Computed values

With r2SCAN+rVV10, we obtain for a top Sn atom (originally bonded to 6 F) carrying 1 CH3COO (the surface has 1 F fewer) on (001)-oriented SnF4 surface (1.65 nm² surface cell) a Sn Bader charge of 2.77 e, a total ligand charge by Bader partitioning of -0.52 e, a distance the Sn atom is displaced outwards of 0.09 angstrom, a shortest surface bond of the Sn atom of 2.08 angstrom and a number of bonds anchoring the tin atom to the surface that remain of 4.
With G₀W₀@r2SCAN + r2SCAN relaxation energies, we obtain for Pt_Sr in tausonite (SrTiO3) (remark: spin-orbit coupling matters here, and is left out; less sure for a partly filled d or f shell; the host's gap is unsure; not converged with the cell's size; not checked against measurements) a (+1/0) level relative to the valence band maximum of 1.23 eV.